WGe₂ (tungsten digermanide) (space group I4/mmm, No. 139), (101) surface plane, 9.3 Å slab by LDA (remark: doubtful: it includes the strain energy of another functional's geometry) -> surface energy 1.84 J m-2
YB₆ (yttrium hexaboride) (space group Pm-3m, No. 221), (111) surface plane, 11.8 Å slab by PET-OMat-S (machine-learned potential) -> surface energy 1.43 J m-2
MgCdZnO₃(010) slab (space group Cm, No. 8), 6.6 Å slab by r²SCAN+D3(BJ) (remark: doubtful: it includes the strain energy of another functional's geometry) -> surface energy 1.31 J m-2
LaRu₂As₂(100) slab (space group I4/mmm, No. 139), 8.4 Å slab by PET-OMAD-S (machine-learned potential) -> surface energy 1.41 J m-2
ordered Hf₀.₅Ti₀.₅(100) slab (space group C2, No. 5), 14.4 Å slab by PET-OMat-S (machine-learned potential) -> surface energy 1.82 J m-2
Ta₂NbCN₂(010) slab (space group Amm2, No. 38), 18.5 Å slab by MACE-MPA-0 (machine-learned potential) -> surface energy 2.51 J m-2
Cd₂ZnS₃(100) slab (space group I-4m2, No. 119), 6.1 Å slab by PET-MAD-S 1.6+D3(BJ) (machine-learned potential) -> surface energy 0.65 J m-2
α-molybdenum digermanide(010) slab, 3.5 Å slab by PET-MAD-S 1.6 (machine-learned potential) -> surface energy 1.74 J m-2
ordered Ta₀.₅Nb₀.₅C(110) slab (space group P4/mmm, No. 123), 6.6 Å slab by r²SCAN (remark: doubtful: it includes the strain energy of another functional's geometry) -> surface energy 1.55 J m-2
TiTaSi₂(100) slab (space group Immm, No. 71), 3.6 Å slab by PET-OMat-S (machine-learned potential) -> surface energy 1.90 J m-2
CrCo (space group P4/mmm), (110) surface, 5.2 Å film by MACE-MPA-0 (machine-learned potential) -> surface energy 2.74 J m-2
ordered Sn₀.₅Ge₀.₅Se₀.₅Te₀.₅(11-20) slab (space group R3m, No. 160), 6.3 Å slab by LDA -> surface energy 0.51 J m-2
PbCdSnTe₃(11-20) slab (space group P3m1, No. 156), 6.6 Å slab by PET-MAD-S 1.6 (machine-learned potential) (remark: doubtful: the cell's symmetry or starting geometry may have kept it from a lower structure) -> surface energy 0.36 J m-2
ordered Mg₀.₇₅Zn₀.₂₅S(11-20) slab (space group R-3m, No. 166), 9.1 Å slab by PBEsol+D3 (remark: doubtful: it includes the strain energy of another functional's geometry) -> surface energy 1.37 J m-2
cubic boron arsenide(110) slab (space group F-43m, No. 216), 15.3 Å slab by GGA-PBE -> surface energy 1.47 J m-2
MoN (molybdenum mononitride) (space group P6₃/mmc, No. 194), (10-10) surface plane, 12.4 Å slab by PET-OMat-S (machine-learned potential) -> surface energy 1.67 J m-2
GaVS4 (space group Cmcm), (110) surface, 5.6 Å film by GGA-PBEsol -> surface energy 0.79 J m-2
HfTaN₂(11-20) slab (space group P-6m2, No. 187), 7.5 Å slab by r²SCAN (remark: doubtful: it includes the strain energy of another functional's geometry) -> surface energy 2.55 J m-2
VNbS₄(010) slab (space group Cmmm, No. 65), 8.3 Å slab by PET-OMat-S (machine-learned potential) -> surface energy 0.16 J m-2
LiGaO₂ (lithium gallate) (space group Pna2₁, No. 33), (100) surface plane, 13.5 Å slab by LDA (remark: doubtful: it includes the strain energy of another functional's geometry) -> surface energy 1.74 J m-2
body-centered cubic molybdenum(110) slab, 11.1 Å slab by GGA-PBEsol -> surface energy 3.11 J m-2; vs experiment: Mo (bcc, Im-3m): mean surface energy 2.2 J/m²
CuZnS₂(11-20) slab (space group P3m1, No. 156), 7.5 Å slab by r²SCAN (remark: doubtful: it includes the strain energy of another functional's geometry) -> surface energy 0.51 J m-2
ordered AlP₀.₅As₀.₂₅Sb₀.₂₅(11-20) slab (space group R3m, No. 160), 4.0 Å slab by PBE+D3(BJ) (remark: doubtful: it includes the strain energy of another functional's geometry) -> surface energy 0.76 J m-2
ordered Hf₀.₅Zr₀.₅N(001) slab (space group I4₁/amd, No. 141), 6.8 Å slab by PET-OMat-S (machine-learned potential) -> surface energy 1.14 J m-2